Computed values

Nb2W5 (space group #166) / HSE06 / DOS within ~0.2 eV of EF 0.350 states/eV per atom
WPtCuZn (space group #216) / LDA / DOS within ~0.2 eV of EF 0.837 states/eV per atom / mean Fermi velocity ⟨vF⟩ 3.160 10⁵ m/s
Ga2Se2Te (space group #166) / r²SCAN+SOC / DOS within ~0.2 eV of EF 0.252 states/eV per atom
ZrNi4Ag (space group #216), (001) in-plane biaxial strain of +1.2% / PBEsol / DOS within ~0.2 eV of EF 0.701 states/eV per atom / direction-averaged Drude plasma frequency 3.501 eV / intraband plasma energy for polarisation parallel to the basal plane 3.466 eV / ωp ∥ c 3.568 eV / mean ρ0 × λ over crystal directions 12.51 10⁻¹⁶ Ω m² / ρλ figure of merit for basal-plane transport 12.68 10⁻¹⁶ Ω m²
SrAgZn (space group #129), in the SrPtZn lattice / LDA / DOS within ~0.2 eV of EF 0.558 states/eV per atom
VTe2 (space group #186) / LDA / DOS within ~0.2 eV of EF 0.869 states/eV per atom / maximum local spin moment 0.000 μB / spin polarisation of the electronic states near the Fermi level 15.01 %
TiIrCoAl (space group #216), in the HfIrCoAl lattice / LDA / DOS within ~0.2 eV of EF 0.605 states/eV per atom / mean Fermi velocity ⟨vF⟩ 2.675 10⁵ m/s / spin polarisation of the electronic states near the Fermi level 22.07 %
In2B3P4As (space group #160) / LDA / DOS within ~0.2 eV of EF 0.231 states/eV per atom
LuOsH6 (space group #166) / PBEsol / DOS within ~0.2 eV of EF 0.372 states/eV per atom / spin polarisation of the electronic states near the Fermi level -43.39 %
ScTa3Ag4 (space group I4mm) / rev-vdW-DF2 / DOS within ~0.2 eV of EF 0.623 states/eV per atom
beta-MoGe2 (space group #139) / r2SCAN / DOS within ~0.2 eV of EF 0.156 states/eV per atom / mean Fermi velocity ⟨vF⟩ 4.218 10⁵ m/s
Sn3S5Te (space group Cm), on the lattice of W3S5Te / rev-vdW-DF2 / DOS within ~0.2 eV of EF 0.344 states/eV per atom
ordered Ge0.5Sn0.5TaC (space group #119) / HISS / DOS within ~0.2 eV of EF 0.543 states/eV per atom
LaRuGe2 (space group #166), in the LaNiGe2 lattice / r2SCAN / DOS within ~0.2 eV of EF 0.544 states/eV per atom / mean Fermi velocity ⟨vF⟩ 4.505 10⁵ m/s / mean ρ0 × λ over crystal directions 14.34 10⁻¹⁶ Ω m² / ρλ figure of merit for basal-plane transport 10.62 10⁻¹⁶ Ω m² / c-axis resistivity scaling figure of merit (ρ0λ) 48.01 10⁻¹⁶ Ω m²
Ti2ZnN (space group #194), uniaxial [1-100] strain of -2.4% / PBEsol / DOS within ~0.2 eV of EF 0.581 states/eV per atom / elastic strain energy 6.613 meV atom⁻¹ / σ (uniaxial, tension positive) -6.556 GPa
Ru2Al3 (space group #139), under +1.12% shear between [100] and [001] / LDA / DOS within ~0.2 eV of EF 0.284 states/eV per atom
ZrTiPd (space group P4/nmm), +0.8% biaxial strain in the (001) plane / PBEsol / DOS within ~0.2 eV of EF 0.789 states/eV per atom / elastic strain energy 0.421 meV atom⁻¹ / average in-plane stress (σxx + σyy)/2 (tensile > 0) 0.944 GPa
Ag5In (space group C2/m) / r2SCAN / DOS within ~0.2 eV of EF 0.280 states/eV per atom
VPbO2 (space group R-3m), +1% uniaxial strain along [1-100] / MS-B86bl / DOS within ~0.2 eV of EF 0.523 states/eV per atom / mean Fermi velocity ⟨vF⟩ 3.170 10⁵ m/s / spin polarisation of the electronic states near the Fermi level 85.71 % / maximum local spin moment 1.740 μB
NbCoNiAl (space group #216) / PBEsol / DOS within ~0.2 eV of EF 0.995 states/eV per atom / mean Fermi velocity ⟨vF⟩ 2.135 10⁵ m/s / spin polarisation of the electronic states near the Fermi level -22.90 % / Hill shear modulus 48.70 GPa / Young's modulus (Voigt–Reuss–Hill average) 135.3 GPa / C11 230.6 GPa
TaNi6Sn (space group #123) / BEEF-vdW / DOS within ~0.2 eV of EF 0.621 states/eV per atom
BaGeO (space group #166) / HSE12s / DOS within ~0.2 eV of EF 0.237 states/eV per atom
Nb4N3 (space group #166) / PBEsol / DOS within ~0.2 eV of EF 0.454 states/eV per atom / Hill shear modulus 125.8 GPa / Young's modulus (Voigt–Reuss–Hill average) 329.3 GPa / C11 465.8 GPa / C12 149.0 GPa / C13 233.1 GPa
TaP (space group #160) / rSCAN / DOS within ~0.2 eV of EF 0.468 states/eV per atom / mean Fermi velocity ⟨vF⟩ 3.968 10⁵ m/s